When TiV8 (I4/mmm) is calculated with DFT-r2SCAN, the Im ε_inter at ħω = 0.5 eV is 110, the Im ε_inter at ħω = 0.75 eV is 68, the Im ε_inter at ħω = 1 eV is 40, the Im ε_inter at ħω = 1.25 eV is 26, the Im ε_inter at ħω = 1.5 eV is 25 and the Im ε_inter at ħω = 2 eV is 27.
When rhombohedral Al8TaHf3 (R3m) is calculated with DFT-r2SCAN, the Im ε_inter at ħω = 0.5 eV is 60, the Im ε_inter at ħω = 0.75 eV is 41, the Im ε_inter at ħω = 1 eV is 34, the Im ε_inter at ħω = 1.25 eV is 28, the Im ε_inter at ħω = 1.5 eV is 26 and the Im ε_inter at ħω = 2 eV is 29.
We ran DFT-r2SCAN on Ag5ZnAl6 (Cmmm) and found that its Im ε_inter at ħω = 0.5 eV is 145, its Im ε_inter at ħω = 0.75 eV is 77, its Im ε_inter at ħω = 1 eV is 39, its Im ε_inter at ħω = 1.25 eV is 24, its Im ε_inter at ħω = 1.5 eV is 17 and its Im ε_inter at ħω = 2 eV is 9.8.
When trigonal Am2PuO6 (P-3m1) is calculated with r²SCAN+U, the Im ε_inter at ħω = 3 eV is 1.4 and the Im ε_inter at ħω = 5 eV is 4.1.
We ran DFT-r2SCAN on tetragonal Pt7YSb2P2 (I4/mmm) and found that its Im ε_inter at ħω = 0.5 eV is 60, its Im ε_inter at ħω = 0.75 eV is 39, its Im ε_inter at ħω = 1 eV is 39, its Im ε_inter at ħω = 1.25 eV is 38, its Im ε_inter at ħω = 1.5 eV is 29 and its Im ε_inter at ħω = 2 eV is 26.
When orthorhombic Mo5V6Nb (Cmmm) is calculated with DFT-r2SCAN, the Im ε_inter at ħω = 3 eV is 23 and the Im ε_inter at ħω = 5 eV is 15.
When CsCl-type lithium auride is calculated with DFT-r2SCAN, the Im ε_inter at ħω = 3 eV is 5.1 and the Im ε_inter at ħω = 5 eV is 3.0.
When orthorhombic Au2YSi (Cmcm) is calculated with DFT-r2SCAN, the Im ε_inter at ħω = 0.5 eV is 35, the Im ε_inter at ħω = 0.75 eV is 20, the Im ε_inter at ħω = 1 eV is 17, the Im ε_inter at ħω = 1.25 eV is 17, the Im ε_inter at ħω = 1.5 eV is 17 and the Im ε_inter at ħω = 2 eV is 19.
When orthorhombic Pt3Ir3Ti2 (Pmmm) is calculated with DFT-r2SCAN, the Im ε_inter at ħω = 0.5 eV is 18, the Im ε_inter at ħω = 0.75 eV is 20, the Im ε_inter at ħω = 1 eV is 30, the Im ε_inter at ħω = 1.25 eV is 34, the Im ε_inter at ħω = 1.5 eV is 27 and the Im ε_inter at ħω = 2 eV is 48.
When Ho4FeGa12 (Im-3m) is calculated with DFT-r2SCAN, the Im ε_inter at ħω = 0.5 eV is 107, the Im ε_inter at ħω = 0.75 eV is 57, the Im ε_inter at ħω = 1 eV is 52, the Im ε_inter at ħω = 1.25 eV is 42, the Im ε_inter at ħω = 1.5 eV is 37 and the Im ε_inter at ħω = 2 eV is 26.
We ran DFT-r2SCAN on Ca2PdZn (P21/m) and found that its Im ε_inter at ħω = 0.5 eV is 43, its Im ε_inter at ħω = 0.75 eV is 40, its Im ε_inter at ħω = 1 eV is 27, its Im ε_inter at ħω = 1.25 eV is 16, its Im ε_inter at ħω = 1.5 eV is 13 and its Im ε_inter at ħω = 2 eV is 12.
We ran DFT-r2SCAN on rhombohedral CuCo2La (R-3m) and found that its Im ε_inter at ħω = 0.5 eV is 71, its Im ε_inter at ħω = 0.75 eV is 43, its Im ε_inter at ħω = 1 eV is 33, its Im ε_inter at ħω = 1.25 eV is 35, its Im ε_inter at ħω = 1.5 eV is 29 and its Im ε_inter at ħω = 2 eV is 21.
When ScRh2Ga (P4/mmm) is calculated with DFT-r2SCAN, the Im ε_inter at ħω = 3 eV is 14 and the Im ε_inter at ħω = 5 eV is 15.
We ran DFT-r2SCAN on Nb2CoB2 (Immm) and found that its Im ε_inter at ħω = 0.5 eV is 90, its Im ε_inter at ħω = 0.75 eV is 70, its Im ε_inter at ħω = 1 eV is 48, its Im ε_inter at ħω = 1.25 eV is 33, its Im ε_inter at ħω = 1.5 eV is 27 and its Im ε_inter at ħω = 2 eV is 21.
We ran DFT-r2SCAN on tetragonal PdIrSrGe2 (P4/nmm) and found that its Im ε_inter at ħω = 0.5 eV is 73, its Im ε_inter at ħω = 0.75 eV is 53, its Im ε_inter at ħω = 1 eV is 44, its Im ε_inter at ħω = 1.25 eV is 32, its Im ε_inter at ħω = 1.5 eV is 21 and its Im ε_inter at ħω = 2 eV is 9.4.
We ran DFT-r2SCAN on tetragonal Ir3WTi4 (P4/mmm) and found that its Im ε_inter at ħω = 3 eV is 18 and its Im ε_inter at ħω = 5 eV is 16.
When tetragonal SnPd2BaSb (P4/nmm) is calculated with DFT-r2SCAN, the Im ε_inter at ħω = 0.5 eV is 38, the Im ε_inter at ħω = 0.75 eV is 30, the Im ε_inter at ħω = 1 eV is 30, the Im ε_inter at ħω = 1.25 eV is 29, the Im ε_inter at ħω = 1.5 eV is 20 and the Im ε_inter at ħω = 2 eV is 10.
We ran DFT-r2SCAN on tetragonal SnInRu2 (P4/mmm) and found that its Im ε_inter at ħω = 3 eV is 13 and its Im ε_inter at ħω = 5 eV is 6.4.
We ran DFT-r2SCAN on tetragonal In2VTi (P4/mmm) and found that its Im ε_inter at ħω = 0.5 eV is 40, its Im ε_inter at ħω = 0.75 eV is 34, its Im ε_inter at ħω = 1 eV is 24, its Im ε_inter at ħω = 1.25 eV is 16, its Im ε_inter at ħω = 1.5 eV is 17 and its Im ε_inter at ħω = 2 eV is 22.
When tetragonal In7Pt2Sr (I4/mmm) is calculated with DFT-r2SCAN, the Im ε_inter at ħω = 0.5 eV is 105, the Im ε_inter at ħω = 0.75 eV is 51, the Im ε_inter at ħω = 1 eV is 31, the Im ε_inter at ħω = 1.25 eV is 21, the Im ε_inter at ħω = 1.5 eV is 15 and the Im ε_inter at ħω = 2 eV is 19.
When tetragonal CoMn2Si (I4/mmm) is calculated with DFT-r2SCAN, the Im ε_inter at ħω = 3 eV is 22 and the Im ε_inter at ħω = 5 eV is 8.8.
When orthorhombic FeCr2B2 (Immm) is calculated with DFT-r2SCAN, the Im ε_inter at ħω = 0.5 eV is 69, the Im ε_inter at ħω = 0.75 eV is 49, the Im ε_inter at ħω = 1 eV is 38, the Im ε_inter at ħω = 1.25 eV is 30, the Im ε_inter at ħω = 1.5 eV is 29 and the Im ε_inter at ħω = 2 eV is 26.
We ran DFT-r2SCAN on tetragonal Al4Ga3InSr2 (P-4m2) and found that its Im ε_inter at ħω = 0.5 eV is 38, its Im ε_inter at ħω = 0.75 eV is 23, its Im ε_inter at ħω = 1 eV is 20, its Im ε_inter at ħω = 1.25 eV is 20, its Im ε_inter at ħω = 1.5 eV is 22 and its Im ε_inter at ħω = 2 eV is 30.
We ran DFT-r2SCAN on tetragonal Ga4AgPt3La2 (P-4m2) and found that its Im ε_inter at ħω = 0.5 eV is 97, its Im ε_inter at ħω = 0.75 eV is 58, its Im ε_inter at ħω = 1 eV is 39, its Im ε_inter at ħω = 1.25 eV is 29, its Im ε_inter at ħω = 1.5 eV is 20 and its Im ε_inter at ħω = 2 eV is 12.